{"formula": "monoclinic hafnia", "case": "yttrium-lanthanum pair (Y_Hf–La_Hf), charge -1, spin 1/2, about C1 symmetry, nucleus: Hf with 7 O at 2.01 to 2.33 Å, 2.06 Å from the atom with the most spin", "xc": "PBEsol on HSE06 geometries", "remark": "this charge is never the stable one; the isotropic part lacks core polarization", "Hf-177 isotropic HFCC [MHz]": -16.4, "axial part (A∥ − A_iso)/2 of the ¹⁷⁷Hf hyperfine tensor [MHz]": -1.01}